First-principles data

We ran DD-RSH-CAM on CdI2-type SiS2 [P-3m1] and found that its theoretical maximum gap around the Fermi energy is 2.424 eV and its theoretical ε(lowest unoccupied) − ε(highest occupied) is 2.424 eV.
We ran HSE06 on a (110)-oriented zircon-type CeSiO₄ surface (4.9 Å thin film) and found that its surface energy γ is 0.96 J m-2.
We ran SCAN+rVV10 on a (112̄0)-oriented Ag₅Al surface [P3̄m1] (8.7 Å thin film) and found that its work function Φ is 4.37 eV.
We ran N12 on the point defect Mn_Ti (4-fold site) in BaTi₄O₆ [P4/mmm] (substitution level 1/12) and found that its near-Fermi-level density of states (DOS, window half-width ≈ 0.4 eV) is 0.427 states/eV per atom, its spin polarization P close to the Fermi level is -4.52 %, its total magnetic moment per cell is 1.32 Bohr magnetons and its largest atomic spin magnetic moment is 1.622 Bohr magnetons.
We ran PET-OMat-S (machine-learned potential) on Cd₄ZnSe₅ [I4̄] and found that its formation energy per atom is -0.64 eV atom⁻¹.
When Ca₂Mg₁₀AlIn₂Ga [C2] is calculated with r2SCAN, the V/N is 23.4 A^3/atom.
When the point defect Ag_Rh (next to 8 Rh and 4 V) in VRh₆Ga [P4/mmm] (substitution level 1/24) is calculated with HSE06, the near-Fermi-level density of states (DOS, window half-width ≈ 0.4 eV) is 0.486 states/eV per atom.
When a (110) slab of Zr₄NbPd₃ (ca. 7 Å thick, outermost palladium exchanged for silver) is calculated with HSE06, the near-Fermi-level density of states (DOS, window half-width ≈ 0.2 eV) is 0.926 states/eV per atom.
When the point defect La_Ru× in LiLa₂RuO₆ [P2₁/c] (calculated in a cell of 40 atoms) is calculated with PBEsol (remark: not the ground state), the total magnetic moment per cell is 7 Bohr magnetons and the largest atomic spin magnetic moment is 1.273 Bohr magnetons.
When Lu₄Pd₃PtSi₄ [C2] is calculated with BEEF-vdW (remark: doubtful: it includes the strain energy of another functional's geometry), the ΔE_mix vs. I41md LuPtSi and I41md LuPdSi is -0.073 meV/atom.
We ran LDA on the point defect Vac_Ca× in Ca₂Ni₃P₄ [P4̄m2] (vs. pure elements, 36 atoms/cell) (remark: doubtful: it includes the strain energy of another functional's geometry) and found that its formation enthalpy is 4.16 eV.
We ran r2SCAN on MgIn₂SiN₄ [I4̄2m] and found that its a is 4.786 Å, its unit-cell edge length c is 9.044 Å, its density is 5.421 g cm⁻³, its mean nearest-neighbour distance is 1.905 Å and its Mg–neighbour distance averaged over the 4 closest atoms is 2.131 Å.